Simulation summary

monoclinic HfO2(-111), initially bare, with O replaced by S at 5.3 per nm², recoil ejection of HfS3 from the surface, HfS3 with its shared ligands kicked outward normal to the surface, its Hf bonded to 3 surface O atoms and its S atoms making 5 bonds to surface Hf, Hf 1.44 Å under the uppermost atom, 1.31 nm², 0 K by PBEsol on r²SCAN geometries (remark: not checked against measurements) → rigid separation energy of neutral HfS3 from the surface (no atoms relaxed) 17.15 eV
surface formed when 8.5 H atoms per nm² are added to clean Si(100) with p(2×2) dimer buckling, recoil ejection of SiH2 from the surface, COM kick to SiH2 along the outward normal, 2 Si-Si bonds to slab, group's Si at depth 1.28 Å from topmost atom, A_cell = 1.18 nm², T = 0 K by r2SCAN (remark: this method missed its lab check on differences between elements' cohesive energies) → rigid separation energy of neutral SiH2 from the surface (no atoms relaxed) 5.08 eV